TASK on r2SCAN geometries run on Al-doped InGaZnO4 (R3m, 6.25% of Ga sites, 7.7×10²⁰ cm⁻³), crystalline, Ga and Zn in distinct layers, ordered neutral dopants, lattice constants fixed at pristine r2SCAN values, SOC neglected (remark: not checked against measurements) finished: number of free carriers per dopant in the host's bands = 0.00